[ωB97M-V//ωB97X-D3(BJ)] the gas-phase dissociation GaCl(NH2)⁺ → GaCl + NH2⁺ (remark: not checked against measurements): ΔE_diss(0 K) = 4.98 eV
[r2SCAN+rVV10] hydroxyl-terminated α-Al2O3(0001) (15.3 μ-OH/nm²), band of the bend of CH bonded to two C and Hf (the 5th highest in wavenumber of 8 such; 2 modes per cell) at the reacting site after the step O-H* + Hf(MeCp)2Me(OMe) → O-Hf(MeCp)2(OMe)* + CH4, 1.4 nm² cell (remark: such values missed their lab check in r2SCAN+rVV10; the product may have lower forms): intensity-weighted ⟨ν̃_harm⟩ = 950 cm^-1, harmonic wavenumber with deuterium substituted for hydrogen = 765 cm^-1
[LAK on r2SCAN geometries] amorphous phase of In-Ga-Zn-O with 2:2:1 cation stoichiometry, Zn atom (bonded to 5 O at 1.90 to 2.47 Å), defect-free, quenched sample 6 (remark: such values missed their lab check; a learned potential made the glass; the sign means little, as η is near 1): nuclear quadrupole coupling constant C_Q of ⁶⁷Zn = 31.6 MHz
[transition-state theory on optB88-vdW//r2SCAN+rVV10] a-Si3N4 with an areal density of 4.3 per nm² for NH2 and 4.3 per nm² for NH, reaction Mo(CO)6 → MoC6O6(NH2)* (in which the surface's Si-N bond parts, with what it took from the surface in brackets) at a full inhibitor layer of pivalic acid (bound by tBuCOOH + NH2* → C5H9O2* + NH3; 3.4 per nm²), less one molecule per cell,, 1.16 nm² cell, gas at 10 Pa (remark: not checked against measurements; its edge-sharing tetrahedra may be unusually reactive; one patch of a glass that a learned potential made; the product can fall back, so it assumes a further step that takes 1 s; the slab has a lower form; with estimated vibrations): lg(r_net / s⁻¹) per site, competing pathways excluded, T = 150 °C = -20.4, lg(r_net / s⁻¹) per site, competing pathways excluded, T = 250 °C = -18.2, lg(r_net / s⁻¹) per site, competing pathways excluded, T = 350 °C = -17.4
[CCSD(T)//ωB97X-D3(BJ)] gas-phase proton-transfer reaction SiBr4 + HCl → SiBr3Cl + HBr: H(products) − H(reactants) at 298 K = -4.7 kJ mol⁻¹
[PBEsol (partly with r2SCAN force constants) + T-matrix and Boltzmann transport] monoclinic gallium sesquioxide, As dopant on an O site, threefold (two tetrahedral Ga neighbors) O site, charge -1, As relaxed off the site, no free-carrier scattering, 1e20 defects/cm³, 300 K, relaxation-time approximation (remark: the same calculation in r2SCAN missed its lab check on dopants that give free carriers; the defect's scattering is probably a little low): upper cutoff frequency for 50% of the cumulative phonon thermal conductivity = 1.9 THz, phonon mean free path at 50% cumulative thermal conductivity = 78 nm
[optB88-vdW//r2SCAN+rVV10] clean Cu(111), reaction Si2Cl6 → Si2Cl5* + Cl* at a full inhibitor layer of butanethiol (bound by BuSH → C4H9S* + ½ H2; 6.1 per nm²), 1.48 nm² cell (remark: not checked against measurements; a surface atom is drawn up, over an unknown barrier; from a constrained structure, not a true saddle; its electronic state is in doubt): apparent barrier (transition state vs. separated reactants) = 4.19 eV, activation barrier relative to the adsorbed state = 4.74 eV, ETS(inhibited) − ETS(uninhibited), each at its best site = 4.05 eV
[r2SCAN with HSE06 band edges] rutile SnO2 (space group P42/mnm), interstitial H: highest stable charge state = 1 e, minimum stable charge q_min = 0.00 e